Computed values

r2SCAN meta-GGA run on Ca2Au6Ge3 [P-62m], (10-10) surface finished: surface energy = 0.7 J m-2
RPBE run on Fe3Si [Fm-3m], (110) surface finished: RPBE adsorption energy of H = -0.71 eV, RPBE adsorption energy of S = -2.31 eV, hydrogen adsorption energy minus sulfur adsorption energy calculated with the RPBE functional = 1.61 eV
r2SCAN meta-GGA run on (111) Hf₃Zn₃C surface [#227] finished: ΔE_H* (r2SCAN) = -1.52 eV
r2SCAN+rVV10 run on Mg₂HgSe₃ [#115] finished: formation energy per atom = -1.0 eV/atom